compound & space group & system & method & remark & surface energy [J/m²] \\
\hline
B20 CrGe & P213 & (001) surface, 9.4 Å film & PBEsol & doubtful & 1.8 \\
Sc2AgGa2 & P4/mbm & (100) surface, 6.7 Å film & LDA & doubtful: it includes the strain energy of another functional's geometry & 1.8 \\
Sr$_{3}$P$_{2}$ (10-10) surface & P-3m1 & 4.4 Å thick & PET-OMat-S+D3(BJ) (machine-learned potential) & - & 1.1 \\
Ag$_{5}$Al$_{2}$ (110) surface & I4/mmm & 10.8 Å thick & LDA & doubtful: it includes the strain energy of another functional's geometry & 1.3 \\
ordered MgSe$_{0.5}$Te$_{0.5}$ (11-20) surface & R-3m & 10.0 Å thick & r²SCAN & - & 0.7 \\
Ta$_{3}$Cr (110) surface & P4/mmm & 6.7 Å thick & PET-OMat-S (machine-learned potential) & - & 2.4 \\
TiPt$_{2}$Zn$_{2}$ (001) surface & C2/m & 13.3 Å thick & r2SCAN+SOC & doubtful: it includes the strain energy of another functional's geometry & 1.4 \\
Y$_{4}$CS$_{3}$ (100) surface & I4/mmm & 13.4 Å thick & LDA & doubtful: it includes the strain energy of another functional's geometry & 0.9 \\
Mg2CdS2Se & Cmc21 & (010) surface, 3.6 Å film & HSE06 & - & 0.4 \\
Ir$_{3}$Se$_{2}$Te$_{4}$ (110) surface & C2/m & 3.9 Å thick & PBEsol & - & 0.9 \\
OsBiSe (010) surface & P2$_{1}$/c & 6.4 Å thick & TPSS & doubtful: it includes the strain energy of another functional's geometry & 0.9 \\
Ag2Cu2In & R-3m & (10-11) surface, 7.5 Å film & LDA & doubtful: it includes the strain energy of another functional's geometry & 1.0 \\